| crystal | space group | system | functional | cell volume per atom [Å^3/atom] |
|---|---|---|---|---|
| ZnZrMg | P4/nmm | +3.6% equibiaxial strain in (001) | PET-MAD-S 1.6 (machine-learned potential) | 20.1 |